DFT results

[r2SCAN+rVV10] interface between Na (110) and HfSi (111): work of separation = 1.09 J/m², work of adhesion (at most twice the metal's surface energy) = 0.53 J/m², contact angle = 0 degrees, spacing = 1.84 Å
[r2SCAN with HSE06 band edges] crystalline V₃NbC₄ on amorphous Al₂O₃ (remark: a learned potential made the glass; doubtful): hole barrier = 3.923 eV
[DFT (r2SCAN)] Sc5Sn3 on InP(001): interface energy = -0.94 J/m²
[r2SCAN+rVV10 with HSE06 band edges] η′-Cu₆Sn₅ (001) on a pyrochlore Ca₂Ta₂O₇ (110) substrate (remark: this method failed a lab check: a barrier's change between two metals on one substrate): electron barrier = 1.23 eV, hole barrier = 2.48 eV
[DFT (r2SCAN)] Nb substituting for Ti at the interface between C49-TiSi₂(010) and Si₀.₅Ge₀.₅(001), 1.62×10¹⁴ per cm² (remark: an idealized interface; this method failed its lab check): segregation energy (from the interior of C49-TiSi2) = -0.32 eV, shift of the electron barrier (doped less clean) = 0.01 eV
[r2SCAN+rVV10 with HSE06 band edges] interface between CuZn (110) and Li₂SiO₃ (100): electron barrier = 3.32 eV
[r2SCAN+rVV10] cubic Li₂S (110) on ferroelectric orthorhombic HfO₂ (110): work of separation = 1.27 J/m², shortest distance across = 1.84 Å, interface dipole = 0.32 eV
[r2SCAN+rVV10 with HSE06 band edges] NiAs-type RhTe (101̄0) on an orthorhombic Rb₂S₅ (001) substrate (remark: this method failed a lab check: a barrier's change between two metals on one substrate): electron barrier = 1.85 eV, hole barrier = 0.91 eV
[r2SCAN+rVV10] Ag (111)–single-layer WS₂ interface: unrelaxed work of separation = 0.635 J/m², spacing = 2.759 Å, work function of the contact = 4.582 eV, change of vacuum level on adding the sheet = -0.313 eV
[DFT (r2SCAN)] Eu on 4H-SiC(000-1): interface energy = 0.92 J/m²
[r2SCAN+rVV10] interface between Pt (001) and Pt₂Si (101): work of separation = 3.38 J/m², work of adhesion (at most twice the metal's surface energy) = 3.38 J/m², contact angle = 69 degrees, spacing = 1.62 Å
[r2SCAN+rVV10 with HSE06 band edges] Mg (101̄0)–single-layer h-BN interface: electron barrier = 2.178 eV, hole barrier = 3.443 eV
[DFT (r2SCAN)] crystalline WC on amorphous HfO₂, with 7 O/nm² at the interface (remark: a learned potential made the glass; this method failed its lab check): effective work function = 4.527 eV
[r2SCAN+rVV10] orthorhombic CaZrO₃ (001) on bcc Ta (110) (remark: this method missed its lab check): static permittivity of the film's bulk crystal along the normal = 29.0, electronic permittivity of the film's bulk crystal along the normal = 4.29
[DFT (r2SCAN)] crystalline Al on amorphous HfO₂, with 2 O/nm² at the interface (remark: a learned potential made the glass; this method failed its lab check): effective work function = 3.653 eV
[r2SCAN+rVV10 with HSE06 band edges] F-43m ZnTe(110) on R-3m RbLuSe2(10-14): valence offset (film less substrate) = 0.38 eV, conduction offset (film less substrate) = -0.24 eV
[HSE06+SOC] GaAs₀.₄₃₇₅P₀.₀₆₂₅Sb₀.₅/In₀.₆₈₇₅Ga₀.₃₁₂₅P₀.₅₆₂₅Sb₀.₄₃₇₅ heterojunction grown on InP(110): electron barrier from the first layer into the second = -0.041 eV, hole barrier from the first layer into the second = 0.007 eV, calculated first layer's gap = 0.758 eV, calculated second layer's gap = 0.723 eV
[r2SCAN with HSE06 band edges] Ti5Ge3 on Si(111): electron barrier = 0.41 eV, hole barrier = 0.71 eV
[DFT (r2SCAN)] Cr₃Cu on amorphous Al₂O₃ (remark: a learned potential made the glass; this method failed a lab check: effective work function on HfO₂): effective work function = 4.064 eV
[DFT (r2SCAN)] HfC/InP (110): interface energy = 0.55 J/m²
[r2SCAN+rVV10] hexagonal YCuO₂ (112̄0) on orthorhombic Sr₂In₂O₅ (100): shortest distance across = 1.85 Å, interface dipole = -1.55 eV
[HSE06+SOC] Hg₀.₅Cd₀.₅S/CdS heterojunction grown on InP(001): electron barrier from the first layer into the second = 0.588 eV, hole barrier from the first layer into the second = 0.343 eV, calculated first layer's gap = 1.161 eV, calculated second layer's gap = 2.092 eV
[hybrid DFT (HSE06)] Sb in place of Si at the interface of Ti5Si3(0001) on Si(111), 1.95×10¹⁴ per cm² (remark: the contact is strongly strained; a lone dopant may differ; an idealized interface; the same calculation in r2SCAN failed its lab check): energy relative to the main interface site (in place of Si, in the interior of Si) = 1.14 eV, energy relative to the main interface site (in place of Si, in the third atomic layer of Si) = 0.37 eV, energy relative to the main interface site (in place of Si, in the second atomic layer of Si) = 0.00 eV, energy relative to the main interface site (in place of Si, in the interior of Ti5Si3) = 0.41 eV
[DFT (r2SCAN)] largely disordered Zr₃Ni on amorphous ZrO₂, with 7 O/nm² at the interface (remark: a learned potential made the glass; this method failed its lab check): effective work function = 3.693 eV
[DFT (r2SCAN)] crystalline Re3Ir on amorphous HfO2 (remark: a learned potential made the glass): work function of the parted electrode = 5.179 eV, unrelaxed work of separation = 2.011 J/m²
[r2SCAN+rVV10] interface between Sn (100) and NbN (001): work of separation = 1.14 J/m², work of adhesion (at most twice the metal's surface energy) = 1.14 J/m², contact angle = 23 degrees, spacing = 2.69 Å
[DFT (r2SCAN)] Se in place of Si at the interface of SiO2 on Si(111), abrupt model, 1.95×10¹⁴ per cm² (remark: another sort of site lies lower; energies inside the oxide are probably several eV too high; a lone dopant may differ; an idealized interface; this method failed its lab check): energy relative to the main interface site (in place of Si, in the interior of Si) = 0.84 eV, energy relative to the main interface site (in place of Si, in the third atomic layer of Si) = 0.58 eV, energy relative to the main interface site (in place of Si, in the second atomic layer of Si) = 0.00 eV, energy relative to the main interface site (in place of Si, in the first atomic layer of Si) = 0.41 eV, energy relative to the main interface site (in place of O, in the interface) = -1.65 eV, energy relative to the main interface site (in place of Si, in the interior of SiO2) = 8.14 eV
[a dielectric-dependent hybrid+SOC] PbHf0.25Ti0.75O3/NaNbO3 on NaNbO3(001) (remark: this method failed a lab check: barrier for electrons): electron barrier from the first layer into the second = -0.182 eV
[r2SCAN+rVV10] interface between Pd (111) and ZnWO₄ (010) (remark: this method failed a lab check: a work of adhesion's change between two substrates): work of separation = 1.01 J/m², work of adhesion (at most twice the metal's surface energy) = 1.01 J/m², contact angle = 118 degrees
[HSE06+SOC] Al0.125Ga0.875N/Al0.625Ga0.375N on AlN(0001) (remark: this method failed a lab check: barrier for holes): hole barrier from the first layer into the second = 0.478 eV
[r2SCAN+rVV10 with HSE06 band edges] Ag (110)–single-layer WSSe (S side down) interface (remark: this method failed a lab check: a barrier's change between two contacts, against spectra): electron barrier = 0.296 eV, hole barrier = 1.634 eV
[DFT (r2SCAN)] ScRu/AlN (101̄0): interface energy = 1.03 J/m²